Compound	System	Theory	Remark	Result
TaO glass (atomic ratio Ta:O = 28.6:71.4)	Cl-on-O substitution (Cl_O), averaged over sites, EF = E_VBM, relative to Cl2 and O2 molecules	HSE06	this method failed its lab check; a learned potential made the glass	ΔEf (charge state +1) -0.64 eV; ΔEf (charge state 0) 3.90 eV
amorphous InGaZnO4	O vacancy, mean over sites, Fermi level at the valence band's top, against O2 molecules	r2SCAN	the same calculation in HSE06 failed its lab check; a learned potential made the glass; only 2 of 12 sites gave a value	ΔEf (charge state -2) 8.85 eV